DFT results

PBEsol run on Si: silicon with 1 Cu, 1 Si and 2 H added, in charge state +1, structure fc91fd finished: energy change from the start = -0.12 eV
PBEsol run on HfO2: polar orthorhombic HfO2 with 1 O, 1 Si, 1 Y and 1 H added, and 2 Hf removed, in charge state −2, structure c130b4 finished: energy change from the start = -0.49 eV